Q: What does RPBE//r²SCAN+rVV10 give for the reaction O(surface) + Cl2(g) → 2 Cl(surface) + 1/2 O2(g) on chlorine-modified Y2O3(111) (bixbyite, bare starting surface, 1.5 substitutions/nm², each replacing one O with 2 Cl) (surface unit cell of 1.94 nm²) (remark: not checked against measurements)?
A: The average reaction energy from zero to this coverage is -2.34 eV.